## polar orthorhombic (Pca21) HfO2 with Y on 12.5% of the cation sites, Ti on 6.25% of the cation sites and compensating vacancies on 3.12% of the O sites, stress-free, one quasi-random Hf26Y4Ti2O62 cell, lowest unconstrained path found for polarization reversal in 32 formula units
DFT-LDA results
remark: not checked against measurements; the polar phase is strongly distorted
switching barrier Eb: 56.1 meV per formula unit

## Ca and Sn co-doped wurtzite AlN (25% and 25% of cation sites, respectively), stress-free, one quasi-random Al24Ca12Sn12N48 cell, uniform polarization reversal through the layered hexagonal structure
r2SCAN meta-GGA results
remark: not checked against measurements
switching barrier Eb: 218.1 meV per formula unit
end-point energy difference of the switching path (final minus initial) at fixed dopant arrangement: -2.5 meV per formula unit
half of the polarisation reversal 2P_s along the c-axis: 109.2 μC/cm²

## polar orthorhombic (Pca21) ZrO2 with N on 3.12% of the anion sites and compensating vacancies on 1.56% of the O sites, (001) film at 0% biaxial strain, Zr32O61N2 cell, uniform polarization reversal through the tetragonal structure
r2SCAN+rVV10 results
remark: not checked against measurements
switching barrier Eb: 34.3 meV per formula unit
end-point energy difference of the switching path (final minus initial) at fixed dopant arrangement: 12.3 meV per formula unit
half of the polarisation reversal 2P_s along the c-axis: 49.1 μC/cm²

## polar orthorhombic (Pca21) ZrO₂ with Ca on 6.25% of the cation sites and compensating vacancies on 3.12% of the O sites, (111) film at 0% biaxial strain, one quasi-random Zr30Ca2O62 cell, lowest unconstrained path found for polarization reversal in 32 formula units
r2SCAN meta-GGA results
remark: not checked against measurements; the polar phase is strongly distorted
switching barrier Eb: 55.7 meV per formula unit

## polar orthorhombic (Pca21) HfO₂ with Nd on 6.25% of the cation sites and compensating vacancies on 1.56% of the O sites, (111) film at 0% biaxial strain, one quasi-random Hf30Nd2O63 cell, uniform polarization reversal with the polar and spacer layers swapping roles
GGA-PBEsol results
remark: not checked against measurements
switching barrier Eb: 62.1 meV per formula unit
end-point energy difference of the switching path (final minus initial) at fixed dopant arrangement: 22.5 meV per formula unit
half of the polarisation reversal 2P_s along the c-axis: 48.2 μC/cm²

## polar orthorhombic (Pca21) ZrO2 with Ga on 3.12% of the cation sites and V on 3.12% of the cation sites, stress-free, one quasi-random Zr30GaVO64 cell, uniform polarization reversal with oxygen crossing the cation planes, through Pbcm
r2SCAN meta-GGA results
remark: not checked against measurements
switching barrier Eb: 141.1 meV per formula unit
end-point energy difference of the switching path (final minus initial) at fixed dopant arrangement: -0.9 meV per formula unit
half of the polarisation reversal 2P_s along the c-axis: 76.3 μC/cm²

## polar orthorhombic (Pca21) ZrO₂ with Tb on 6.25% of the cation sites and compensating vacancies on 1.56% of the O sites, stress-free, one quasi-random Zr30Tb2O63 cell, lowest unconstrained path found for polarization reversal in 32 formula units
DFT-LDA results
remark: not checked against measurements
switching barrier Eb: 14.6 meV per formula unit

## polar orthorhombic (Pca21) HfO₂ with Sc on 12.5% of the cation sites and compensating vacancies on 3.12% of the O sites, (001) film at -2% biaxial strain, one quasi-random Hf28Sc4O62 cell, lowest unconstrained path found for polarization reversal in 32 formula units
HSE06 on r2SCAN+rVV10 geometries results
remark: not checked against measurements; the path passes a structure below both polar states
switching barrier Eb: 26.3 meV per formula unit

## polar orthorhombic (Pca21) Hf₀.₅Zr₀.₅O₂ with Ba on 3.12% of the cation sites and compensating vacancies on 1.56% of the O sites, (001) film at +1% biaxial strain, one quasi-random Zr16Hf15BaO63 cell, uniform polarization reversal with the polar and spacer layers swapping roles
GGA-PBEsol results
remark: not checked against measurements
switching barrier Eb: 31.2 meV per formula unit
end-point energy difference of the switching path (final minus initial) at fixed dopant arrangement: 21.2 meV per formula unit
half of the polarisation reversal 2P_s along the c-axis: 46.2 μC/cm²

## Zn and Ti co-doped wurtzite GaN (8.33% and 8.33% of cation sites, respectively), (0001) film at +2% biaxial strain, one quasi-random Ga40Zn4Ti4N48 cell, lowest unconstrained path found for polarization reversal in 48 formula units
r2SCAN meta-GGA results
remark: not checked against measurements
switching barrier Eb: 90.3 meV per formula unit

## polar orthorhombic (Pca21) Hf0.5Zr0.5O2 with La on 3.12% of the cation sites and F on 1.56% of the anion sites, stress-free, one quasi-random Zr16Hf15LaO63F cell, uniform polarization reversal with the polar and spacer layers swapping roles
HSE06 on r2SCAN+rVV10 geometries results
remark: not checked against measurements; may be too low, as this method's own top may lie elsewhere; another path to the same state is lower
switching barrier Eb: 46.1 meV per formula unit

## wurtzite AlN containing 33.3 at.% yttrium relative to total cations, (0001) film at -2% biaxial strain, one quasi-random Al32Y16N48 cell, uniform polarization reversal through the layered hexagonal structure
HSE06 on r2SCAN+rVV10 geometries results
remark: not checked against measurements
switching barrier Eb: 430.0 meV per formula unit

## AlN (wurtzite), Zr content 6.25% of cation sites, compensating cation vacancies 2.08% of cation sites, (0001) film at +2% biaxial strain, one quasi-random Al44Zr3N48 cell, lowest unconstrained path found for polarization reversal in 48 formula units
GGA-PBEsol results
remark: not checked against measurements
switching barrier Eb: 62.6 meV per formula unit

## HfO₂:(Mg,Ta) in the polar Pca2₁ phase, on 3.12% and 6.25% of cation sites respectively, stress-free, one quasi-random Hf29Ta2MgO64 cell, uniform polarization reversal with the polar and spacer layers swapping roles
r2SCAN+rVV10 results
remark: not checked against measurements
switching barrier Eb: 79.3 meV per formula unit
end-point energy difference of the switching path (final minus initial) at fixed dopant arrangement: -1.2 meV per formula unit
half of the polarisation reversal 2P_s along the c-axis: 53.9 μC/cm²

## Pca2₁ Hf₀.₅Zr₀.₅O₂ with 6.25% Sn on the cation sites, (111) film at -2% biaxial strain, one quasi-random Hf15Zr15Sn2O64 cell, lowest unconstrained path found for polarization reversal in 32 formula units
r2SCAN meta-GGA results
remark: not checked against measurements
switching barrier Eb: 27.5 meV per formula unit

## polar orthorhombic (Pca21) ZrO2 with Sc on 6.25% of the cation sites and W on 3.12% of the cation sites, stress-free, one quasi-random Zr29Sc2WO64 cell, lowest unconstrained path found for polarization reversal in 32 formula units
r2SCAN+rVV10 results
remark: not checked against measurements
switching barrier Eb: 32.0 meV per formula unit

## polar o-phase (Pca21) Hf₀.₅Zr₀.₅O₂ containing uncompensated O vacancies at a site concentration of 1.56%, (001) film at 0% biaxial strain, one quasi-random Hf16Zr16O63 cell, uniform polarization reversal with oxygen crossing the cation planes, through Pbcm
GGA-PBEsol results
remark: not checked against measurements
switching barrier Eb: 143.0 meV per formula unit
end-point energy difference of the switching path (final minus initial) at fixed dopant arrangement: -0.1 meV per formula unit
half of the polarisation reversal 2P_s along the c-axis: 66.1 μC/cm²

## HfO₂:(Y,Nb) in the polar Pca2₁ phase, on 6.25% and 6.25% of cation sites respectively, (001) film at 0% biaxial strain, one quasi-random Hf28Y2Nb2O64 cell, uniform polarization reversal with oxygen crossing the cation planes, through Pbcm
GGA-PBEsol results
remark: not checked against measurements
switching barrier Eb: 160.5 meV per formula unit
end-point energy difference of the switching path (final minus initial) at fixed dopant arrangement: 0.8 meV per formula unit
half of the polarisation reversal 2P_s along the c-axis: 67.7 μC/cm²

## Li and In co-doped wurtzite ZnO (16.7% and 16.7% of cation sites, respectively), stress-free, one quasi-random Zn32Li8In8O48 cell, lowest unconstrained path found for polarization reversal in 48 formula units
r2SCAN meta-GGA results
remark: not checked against measurements
switching barrier Eb: 33.4 meV per formula unit

## polar orthorhombic (Pca21) HfO₂ with Ca on 6.25% of the cation sites and compensating vacancies on 3.12% of the O sites, (001) film at -2% biaxial strain, one quasi-random Hf30Ca2O62 cell, uniform polarization reversal with the polar and spacer layers swapping roles
DFT-LDA results
remark: not checked against measurements
switching barrier Eb: 70.5 meV per formula unit
end-point energy difference of the switching path (final minus initial) at fixed dopant arrangement: 57.5 meV per formula unit
half of the polarisation reversal 2P_s along the c-axis: 53.7 μC/cm²

## wurtzite GaN with Mg on 8.33% of the cation sites and Ge on 8.33% of the cation sites, stress-free, one quasi-random Ga40Mg4Ge4N48 cell, lowest unconstrained path found for polarization reversal in 48 formula units
r2SCAN meta-GGA results
remark: not checked against measurements
switching barrier Eb: 105.3 meV per formula unit

## Hf₀.₅Zr₀.₅O₂:(Al,Ta) in the polar Pca2₁ phase, on 6.25% and 6.25% of cation sites respectively, (001) film at 0% biaxial strain, one quasi-random Hf14Zr14Al2Ta2O64 cell, uniform polarization reversal through the tetragonal structure
HSE06 on r2SCAN+rVV10 geometries results
remark: not checked against measurements; the tetragonal structure is distorted
switching barrier Eb: 34.4 meV per formula unit

## Be and Si co-doped wurtzite AlN (8.33% and 8.33% of cation sites, respectively), stress-free, one quasi-random Al40Be4Si4N48 cell, lowest unconstrained path found for polarization reversal in 48 formula units
r2SCAN meta-GGA results
remark: not checked against measurements
switching barrier Eb: 74.2 meV per formula unit

## polar orthorhombic (Pca21) Hf0.5Zr0.5O2 with N on 3.12% of the anion sites and compensating vacancies on 1.56% of the O sites, (001) film at -2% biaxial strain, one quasi-random Hf16Zr16O61N2 cell, uniform polarization reversal with oxygen crossing the cation planes, through Pbcm
HSE06 on r2SCAN+rVV10 geometries results
remark: not checked against measurements
switching barrier Eb: 163.3 meV per formula unit